First-principles data

The reaction O-[C5H13O2Si]* + HfCp2Me2 → O-Hf(C5H5)2Me* + [C5H13O2Si]Me* (HfCp2Me2 = bis(cyclopentadienyl)dimethylhafnium) at a full inhibitor layer of trimethoxy(propyl)silane (bound by Si(nPr)(OMe)3 + H* → SiC5H13O2* + CH4O; 2.5 per nm²), less one molecule per cell, on amorphous HfO2 with 6.7 OH per nm² (1.19 nm² cell) was studied in r2SCAN+rVV10 (remark: an unconfirmed saddle; one patch of a glass that a learned potential made), where its r‡(Si–C) for the reacting atoms equals 2.33 Å, its r‡(Hf–O) for the reacting atoms equals 3.22 Å, its r‡(Si–O) for the reacting atoms equals 1.68 Å and its r‡(Hf–C) for the reacting atoms equals 2.52 Å. Within r2SCAN+rVV10, the reaction O-[C3H9Si]* + Hf(MeCp)2Me(OMe) → O-Hf(MeCp)2(OMe)* + [C3H9Si]Me (Hf(MeCp)2Me(OMe) = methoxo(methyl)bis(methylcyclopentadienyl)hafnium) at a full inhibitor layer of (dimethylamino)trimethylsilane (bound by SiMe3(NMe2) + H* → SiC3H9* + C2H7N; 2.8 per nm²), less one molecule per cell, on a-SiO2 slab with 4.1 surface OH per nm² (supercell area of 1.45 nm²) (remark: an unconfirmed saddle; one patch of a glass that a learned potential made; the slab has a lower form) is found to have a r‡(Si–C) for the reacting atoms of 2.21 Å, a r‡(Hf–O) for the reacting atoms of 4.76 Å, a r‡(Si–O) for the reacting atoms of 1.89 Å and a r‡(Hf–C) for the reacting atoms of 2.39 Å.